First-principles data

Within Boltzmann equation in r²SCAN, with Ta's mass set to 65, Ga₂CuCo₈Ta₉Ge₇ [I-4m2] (temperature: 300, mass of: Ta, mass: 65.0) is found to have a Tr(κph)/3 at T = 300 K from the phonon Boltzmann equation at the r2SCAN level, with one atomic species assigned a different mass of 23.07 W m-1 K-1, an isotopically pure average lattice thermal conductivity at 300 K (r2SCAN, BTE, one element's mass changed) of 24.63 W m-1 K-1, a mean fractional linewidth ⟨Γ/ω⟩ at T = 300 K from the phonon BTE (r2SCAN, one element assigned a different mass) of 0.37 %, a Γ_4ph/Γ_total of heat-carrying phonons at 300 K (r2SCAN, BTE, mass of one element changed) of 3.2 % and a mean free path Λ50 at which the normalized cumulative κ_lat reaches 0.5 (r²SCAN BTE, one element's mass modified, T = 300 K) of 50.5 nm.